DFT results

Calculations on gamma-NOTa with PBEsol yield an energy relative to the P21/c phase of 69.80 meV/atom.

Calculations on strontium orthogermanate in P2₁/m, #11 with vdW-DF3-opt2 yield an energy relative to the P21/c phase of 71.20 meV/atom.